Calculated properties

At the r2SCAN meta-GGA level, RhPtZn₂ (space group Fm3̄m, No. 225) shows a calculated band gap of 0.00 eV.

When CrN (Fm-3m) is measured, the formation enthalpy is -29.8 kcal/mol (298 K). According to GGA-PBE, CrN (space group P6₃/mmc, No. 194) has a formation energy per atom of -0.51 eV/atom.